Calculations on NbW2MoB4 [Amm2] with LAK yield a density of states within about 0.4 eV of the Fermi energy of 0.356 states/eV per atom. With HSE06 hybrid DFT, we obtain for a neutral titanium vacancy (V_Ti) (site 2 of 3) in Ta4Ti3SiC4 [P3m1] (48-atom simulation cell) a density of states within about 0.4 eV of the Fermi energy of 0.371 states/eV per atom. With DFT (PBEsol), we obtain for a neutral niobium vacancy (V_Nb) (next to 8 Nb) in Nb3Ti [Fm-3m] (32-atom simulation cell) a density of states within about 0.4 eV of the Fermi energy of 1.343 states/eV per atom. With r2SCAN+SOC, we obtain for a neutral Ir vacancy in CaRuIrSi2 [I-4m2] (25-atom cell) a density of states within about 0.4 eV of the Fermi energy of 0.465 states/eV per atom. With HSE12, we obtain for Fe substituting for Mn in ScMnGe [P4/nmm] (1 in 8) a density of states within about 0.4 eV of the Fermi energy of 0.268 states/eV per atom, a spin polarisation in the vicinity of the Fermi level of -43.33 %, a net magnetic moment of the simulation cell (spin only) of 28.9 μB and a largest local spin magnetic moment μ_spin of 3.937 μB. With TM, we obtain for a neutral germanium self-interstitial (Ge_i) in Y8Ge3PS4 [R-3m] (32-atom simulation cell) a density of states within about 0.4 eV of the Fermi energy of 0.255 states/eV per atom. Calculations on boron replacing carbon (B_C) (next to 6 Ta) in MoTa2Zr2C5 [Cm] (1 out of 15) with r2SCAN+SOC yield a density of states within about 0.4 eV of the Fermi energy of 0.289 states/eV per atom. Calculations on Zn2IrSr [P63/mmc] with r2SCAN+SOC yield a density of states within about 0.4 eV of the Fermi energy of 0.530 states/eV per atom. Calculations on Y5HfP6 [C2/m] with TM yield a density of states within about 0.4 eV of the Fermi energy of 0.170 states/eV per atom. With LDA (VWN), we obtain for CuIr2Nb [I4/mmm] a density of states within about 0.4 eV of the Fermi energy of 0.612 states/eV per atom. Calculations on Ir5VSc2B2 [P4/mbm] with TM yield a density of states within about 0.4 eV of the Fermi energy of 0.449 states/eV per atom, a spin polarisation in the vicinity of the Fermi level of 29.96 % and a largest local spin magnetic moment μ_spin of 0.925 μB. Calculations on zirconium replacing scandium (Zr_Sc) (site 2 of 3) in HfSc3C2Sb2 [P3m1] (1 out of 12) with DFT-LDA yield a density of states within about 0.4 eV of the Fermi energy of 0.457 states/eV per atom. Calculations on TaZr3Y3N8 [R-3m] with r2SCAN meta-GGA yield a density of states within about 0.4 eV of the Fermi energy of 0.176 states/eV per atom. With HSE06 hybrid DFT, we obtain for Mo2TiWTe8 [P-6m2] a density of states within about 0.4 eV of the Fermi energy of 0.120 states/eV per atom. Calculations on Sc2PtPd [Fm-3m] with HSE06 hybrid DFT yield a density of states within about 0.4 eV of the Fermi energy of 0.479 states/eV per atom. With BEEF-vdW, we obtain for Mo5Nb5Si6 [P1] a density of states within about 0.4 eV of the Fermi energy of 0.593 states/eV per atom. With DFT (PBEsol), we obtain for copper replacing ruthenium (Cu_Ru) in RuVTa6 [I4/mmm] (1 out of 4) a density of states within about 0.4 eV of the Fermi energy of 0.977 states/eV per atom. With HSE06 hybrid DFT, we obtain for CrZr2LaN4 [P21/m] a density of states within about 0.4 eV of the Fermi energy of 0.287 states/eV per atom. Calculations on oxygen replacing nitrogen (O_N) in Al2NP [P-4m2] (1 out of 8) with DFT-LDA yield a density of states within about 0.4 eV of the Fermi energy of 0.064 states/eV per atom. Calculations on Ir2Nb2Ca [I4/mmm] with HISS yield a density of states within about 0.4 eV of the Fermi energy of 0.369 states/eV per atom. Calculations on neutral bismuth on the lanthanum site (Bi_La) (site 1 of 3) in Bi3La7N2 [I4/mmm] (24-atom simulation cell) with DFT (PBEsol) yield a density of states within about 0.4 eV of the Fermi energy of 0.712 states/eV per atom. With DFT (PBEsol), we obtain for Ni7Sn [Fm-3m] a density of states within about 0.4 eV of the Fermi energy of 1.349 states/eV per atom, a spin polarisation in the vicinity of the Fermi level of -37.94 % and a largest local spin magnetic moment μ_spin of 0.589 μB. With DFT-LDA, we obtain for Ta2Mo2SSe6I [Cm] (middle pair) (remark: doubtful: the average over energy may be far from the value at the Fermi level itself, and can even change the other way) a density of states within about 0.4 eV of the Fermi energy of 0.376 states/eV per atom. With MS2, we obtain for a neutral tantalum vacancy (V_Ta) in Ta2ScK3O9 [P-3m1] (30-atom simulation cell) a density of states within about 0.4 eV of the Fermi energy of 0.515 states/eV per atom.